(111) surface of aluminum, initially bare, with 29.0 hydrogen atoms added per square nanometer, recoil ejection of Al from the surface, kick along the outward normal to the Al atom, which has 6 Al-H and 1 Al-Al bonds to the surface and lies 1.93 Å below the highest atom, 0.83 nm² cell at 0 K, one trajectory after a recoil of 6.317 eV, the departing fragment being the kicked atoms with any ligands that hung on them, less any that have broken away by r²SCAN molecular dynamics -> local magnetic moment of the ejected fragment (atomic spheres) at 8.21 fs 0.00 μ_B, local magnetic moment of the ejected fragment (atomic spheres) at 17.69 fs 0.00 μ_B, local magnetic moment of the ejected fragment (atomic spheres) at 27.1 fs 0.00 μ_B, local magnetic moment of the ejected fragment (atomic spheres) at 37.51 fs 0.00 μ_B, local magnetic moment of the ejected fragment (atomic spheres) at 48.7 fs 0.00 μ_B, local magnetic moment of the ejected fragment (atomic spheres) at 65.25 fs 0.00 μ_B